DFT (r2SCAN) run on InGaZnO4 in the amorphous state, O atom (bonded to 2 In and 1 Ga at 1.84 to 2.20 Å), pristine structure from quench run 5 (remark: such values missed their lab check; a learned potential made the glass) finished: ¹⁷O QCC (C_Q) = 4.25 MHz, quadrupole asymmetry parameter η = 0.88
LAK on r2SCAN geometries run on amorphous Ga-Zn-O with Ga:Zn = 2:1, O atom (bonded to 2 Ga and 1 Zn at 1.83 to 1.99 Å) (the higher in coupling of 2 such), pristine structure from quench run 1 (remark: such values missed their lab check; a learned potential made the glass; the sign means little, as η is near 1) finished: ¹⁷O QCC (C_Q) = -4.30 MHz